## zirconium dioxide(101) (P4_2/nmc, tetragonal), tetragonal structure, 17.8 Å slab, relaxed in the 1×1 cell, cut between atomic planes 1.17 Å apart, with O outermost on both sides, for the Zr atom 0.95 Å below the outermost atom
DFT-r2SCAN results
vertical shift from the bulk lattice site (positive towards the vacuum): -0.12 Å
displacement parallel to the surface from the ideal bulk site: 0.01 Å
Bader charge: 2.68 e
minimum Zr-O distance: 2.04 Å

## outward H migration at the Ni-terminated (100) surface of Ni2Si in its δ phase, axes b < a < c, the most weakly bound atom of an adsorbed layer of 9.6 H atoms/nm² (5 per cell), with the others left on the surface, from its most stable site up to 2.15 Å deep to that on the surface, no tunneling
RPBE + harmonic transition-state theory on rescaled rev-vdW-DF2 geometries and vibrations results
remark: not checked against measurements
base-10 logarithm of the rate constant in s⁻¹ at 200 °C: 8.9
base-10 logarithm of the rate constant in s⁻¹ at 300 °C: 9.6
base-10 logarithm of the rate constant in s⁻¹ at 400 °C: 10.1

## (0001) surface of α-Al2O3, hydroxylated with 15.3 bridging OH per nm², reaction O-H* + O-Al(OiPr)2* → (O)2Al(OiPr)* + iPrOH (later ligand exchange; following O-H* + Al(OiPr)3 → O-Al(OiPr)2* + iPrOH; the grafted Al is bonded to one O and two OH of the surface), 1.37 nm² cell
HSE06-D3(BJ)//r2SCAN+rVV10 results
calculated thin-slab Eg including surface states prior to reaction: 5.52 eV
vacuum-referenced highest occupied level of the unreacted slab: -6.36 eV
vacuum-aligned lowest empty level of the slab before the surface reaction: -0.84 eV
calculated thin-slab band gap including surface states at the transition state: 5.69 eV
calculated thin-slab band gap including surface states after the reaction and removal of any gaseous product: 5.72 eV
top of the slab's occupied states referenced to vacuum after the step once any gaseous product has left: -6.64 eV

## a bilayer of GaSe-type In2SeTe (Te-In-In-Se from the bottom) on GaSe-type In2SeTe (Se-In-In-Te from the bottom) in AbbA BccB stacking, sites lettered from the bottom, anions in capitals
rev-vdW-DF2 results
remark: not checked against measurements
calculated bandgap energy: 0.7 eV

## rutile TiO2 with 1 Ti replaced by La and 1 by Sb in a supercell of 16 formula units, lowest arrangement found, stress-free, space group P1, the ideal rutile cell's axes a ≤ b
r2SCAN+rVV10 results
remark: not checked against measurements; the rutile cell is partly reconstructed; the rutile cell can't hold a distortion that may lower it
a-axis length: 4.630 Å
lattice parameter b: 4.632 Å
lattice parameter c: 3.029 Å
volume per formula unit: 32.48 Å3
max(abs(α − 90°), abs(β − 90°), abs(γ − 90°)): 0.4 degrees

## single H atom on a freestanding 1H-MoS2 monolayer with one S vacancy in the top surface
r2SCAN+rVV10 results
remark: barely checked against measurements
adsorption energy at the most favorable site (isolated-atom reference, positive if exothermic): 2.68 eV
E_ads(½ H2) at the deepest site: -0.35 eV
energy of the deepest site relative to adsorption on the pristine sheet: -1.92 eV

## bixbyite-structure In2O3(111) carrying 3.4 bridging F per square nanometre after fluorination, recoil ejection of F from the surface, kick 25° from the outward normal at a random open azimuth to the F atom, which has 2 F-In bonds to the surface and is outermost, 1.78 nm² cell at 0 K
HSE06 on r2SCAN geometries results
remark: not checked against measurements
single-point removal energy of neutral F with no geometry optimization: 5.11 eV

## surface step Si2H6* + Br* → SiH3SiH2* + HBr* on the Si-terminated TaSi2(10-12) surface carrying 7.9 preadsorbed Br per nm², 1.53 nm² cell
r2SCAN+rVV10//rev-vdW-DF2 results
remark: not checked against measurements; the surface itself rearranges; it may split as it lands; the layer rearranges into a higher form than its reference, and a lower one may exist; an adsorbed state may be short-lived; the layer has a lower arrangement that the search missed; may include a further rebuilding of the surface
reaction energy for separately adsorbed reactants and products: 0.61 eV

## antiferrodistortive STO, substitutional Ag impurity at the Ti site (AgTi), charge -3
DFT-r2SCAN results
remark: such values missed their lab check
ΔEB(O 1s) relative to the perfect crystal (initial state, mean of 6 atoms 2.2 Å from the defect centre): -0.22 eV

## amorphous In-Ga-Zn oxide (In:Ga:Zn = 1:4:1), O atom (bonded to 2 In, 1 Ga and 1 Zn; 1.97 Å from the defect) at an O vacancy (charge +2; the missing O was bonded to 2 Ga and 1 Zn; nearest metals Zn at 2.0 Å, Ga at 2.4 Å, Ga at 3.0 Å, Zn at 3.5 Å and In at 3.6 Å)
DFT-r2SCAN results
remark: such values missed their lab check; a learned potential made the glass
NQCC C_Q for ¹⁷O: 3.90 MHz
EFG asymmetry parameter η: 0.82

## ZnO:Mo (P63mc, [Mo] = 2.6×10²¹ cm⁻³, 6.25% of Zn sites), periodic array of neutral dopants, at the undoped r2SCAN lattice, site symmetry m, no spin-orbit coupling
HSE06 on r2SCAN geometries results
remark: this method missed its lab check; another form is close in energy, and other methods may prefer it
optical effective mass of the conduction electrons: 0.603 m₀
intraband plasma frequency: 2.46 eV

## a Ga vacancy near the interface of Si3N4 on the polar faces of Al0.25Ga0.75N, 5.8 Å into the Al0.25Ga0.75N from interface 1, the metal face, (0001), of Al0.25Ga0.75N against Si3N4, at a site bonded to 4 N
TASK results
remark: one site in one model; shallow levels aren't counted; the defect moves or rebonds away from this site
equilibrium charge state with EF = E_VBM of Al0.25Ga0.75N: 3 e
favored charge state under n-type-limit conditions, EF = EC of Al0.25Ga0.75N: -3 e

## slab model of the tetragonal Hf0.5Zr0.5O2 (101) surface (P42/nmc, free-standing, 6 cation layers), indexed on a 3.6 × 3.6 × 5.2 Å cell, Hf and Zr in alternate planes, bare, doped with 2 Dy for Hf and 1 O vacancy per 45 Å² cell, dopants in the second cation layer
LDA on r2SCAN+rVV10 geometries results
remark: not checked against measurements
Dy solution energy with bixbyite Dy2O3 as the Dy source and monoclinic HfO2 as the sink: -0.766 eV per Dy
change in the vacuum level difference across the slab relative to the undoped slab (surface closer to the dopants minus surface farther away): -1.01 eV

## greenockite (cadmium sulphide), substitutional Mn impurity at the Cd site (MnCd), in the growth that favours it most, with chemical potentials relative to the elements of -0.76 eV for Mn and 0 eV for Cd
r2SCAN+rVV10 with HSE06 band edges results
remark: the defect may not keep this charge in a larger cell; not checked against measurements
E_form at the VBM (q = +2): 0.68 eV

## zircon-type hafnium silicate, substitutional Al impurity at the Si site next to a substitutional Ti impurity at the Hf site (AlSi–TiHf), charge 0, spin 1/2, about Cs symmetry, nucleus: Al with 4 O at 1.70 to 1.83 Å, part of the defect, 1.83 Å from the atom with the most spin
DFT-HSE06 results
spin-up minus spin-down electron count in the atom's Voronoi cell: -0.004 electrons
integrated s spin density inside the atomic PAW sphere: -0.002 electrons
PAW-sphere p spin population of the atom: -0.005 electrons
atomic d spin population ρd (PAW sphere): 0.001 electrons

## one Re atom on free-standing monolayer h-BN with a 21.8° tilt boundary of pentagons and heptagons, with N-N bonds
RPBE on r2SCAN+rVV10 geometries results
remark: not checked against measurements; the saddle is unconfirmed; a trap on the path costs more to leave; from below, a trap on the path costs more to leave; assumes that the spin changes freely
crossing barrier from the upper face to the lower face, with the landed adatom as initial state: 1.09 eV
permeation barrier through the sheet from the lower side, relative to the adsorption site where the atom lands: 0.97 eV